formula & space group & case & method & vacuum work function [eV] \\
\hline
Pt2Au & I4/mmm & (110) surface, 5.9 Å film & r2SCAN+SOC & 5.55 \\
ZrIrP & Pnma, No. 62 & (100) facet, thickness t = 16.2 Å & DFT-PBEsol & 4.59 \\